Computed values

Calculations on a neutral vacancy on the Mo sublattice (next to 3 S and 3 Se) in Mo₂S₃Se in P3m1, trigonal (supercell of 24 atoms) with PBE+D3(BJ) yield an average outward relaxation of the first-neighbor shell around the defect of -0.054 Å and a maximum host-atom displacement Δr_max of 0.100 Å.
With DFT-r2SCAN, we obtain for the Ti₂HfCN₂ (101̄0) surface in P3̄m1, trigonal (8.0 Å slab) an E_vac − EF of 4.08 eV.